First-principles data

Q: What does RPBE//r2SCAN+rVV10 give for the etch step *OH + *OH → *O + H2O(g) (H2O forming from OH and a neighbouring OH; once the site has reacted with 2 HBr) on clean anatase TiO$_2$(101) surface (cell area 1.16 nm²) (remark: not checked against measurements; includes a rearrangement after desorption)?
A: The desorption energy of the gaseous product is 0.20 eV.

Q: What does HSE06-D3(BJ)//r2SCAN+rVV10 give for the reaction O-AlEt2* + H2 → O-AlHEt* + C2H6 (co-reactant's ligand exchange; following O-H* + AlEt3 → O-AlEt2* + C2H6; the grafted Al is bonded to one O and one OH of the surface) on (101)-oriented alpha-cristobalite SiO$_2$ with a silanol number of 4.9 OH/nm2 (all single silanols) (cell area 1.63 nm²) (remark: not checked against measurements; includes a rearrangement after desorption)?
A: The desorption energy of the gaseous product is -0.31 eV.